Calculated properties

compound & symmetry & system & theory & cell volume per atom [Å³/atom] \\
\hline
SrCrPO$_2$ & P4/mmm, tetragonal & pressure: 4 GPa & DFT-LDA & 13 \\
HfOI2 & R3m & at 1.5 GPa & rev-vdW-DF2 & 23 \\